DFT results

* LiRa3Ti5Ta3O21 (space group Cmc21): r2SCAN E_f -3.3 eV atom⁻¹
* Sr2Sn3O8 (space group C2/m, #12): r2SCAN E_f -2.3 eV atom⁻¹
* Ti5Sn3O (space group P6_3/mcm, #193): PBEsol E_f -0.9 eV atom⁻¹
* Cu2SiTe3 (space group Cc, #9): r²SCANh E_f -0.2 eV atom⁻¹
* GeV2O7 (space group Pa-3, #205): r2SCAN E_f -2.3 eV atom⁻¹
* Sc3MgNi4 (space group R-3m, #166): r2SCAN E_f -0.4 eV atom⁻¹
* Mg2CdO3 (space group Immm, #71): HSE06 E_f -2.1 eV atom⁻¹
* Si2BP (space group I-42d, #122): r2SCAN E_f -0.2 eV atom⁻¹
* pyrochlore La2Ce2O7: r²SCAN+rVV10 E_f -3.7 eV atom⁻¹
* Li2Ni3Zn4 (space group P-3m1, #164): r2SCAN E_f -0.2 eV atom⁻¹
* pyrite-type RuS2: r2SCAN E_f -0.7 eV atom⁻¹; vs measured: formation enthalpy = -47 kcal/mol (298 K)
* Ag2CdGeTe3S (space group Cm, #8): r²SCAN+rVV10 E_f -0.2 eV atom⁻¹
* KCuZrS3 (space group Cmcm): HSE06 E_f -1.4 eV atom⁻¹
* NiAsO3 (space group P1, #1): r2SCAN E_f -1.2 eV atom⁻¹
* CsTbO2 (space group P6_3/mmc, #194): r²SCAN+rVV10 E_f -3.0 eV atom⁻¹
* Ca3SnN3 (space group R-3, #148): r2SCAN E_f -0.8 eV atom⁻¹